Simulation summary

crystal & symmetry & method & remark & energy of mixing ΔE$_{mix}$ (reference states: HfN and ScN, both in space group Fm$\bar{3}$m) [meV/atom] \\
\hline
Hf$_{3}$ScN$_{4}$ & Pm$\bar{3}$m, no. 221 & WC & doubtful: it includes the strain energy of another functional's geometry & -54.64 \\